Simulation summary

[HSE06] rock-salt LaN: calculated band gap = 0.79 eV
[HSE06] Cs6K4Pd3Pt2C10 (P1): calculated band gap = 2.24 eV
[G0W0 with spin-orbit coupling] Ca2SnTeO7 (Imma): calculated band gap = 4.83 eV
[HSE06] Ag2AlBe6O10Sc (#164): calculated band gap = 3.04 eV
[HSE06] GeInLi2NO3 (#31): calculated band gap = 2.77 eV
[GW (G₀W₀@r²SCAN)] BPON2 (Cc): calculated band gap = 8.28 eV
[HSE06+D3] Pb2Bi2SnTe2Se2S2 (R-3m): calculated band gap = 0.35 eV
[HSE06] B4BaHf2O12Pb (#167): calculated band gap = 5.67 eV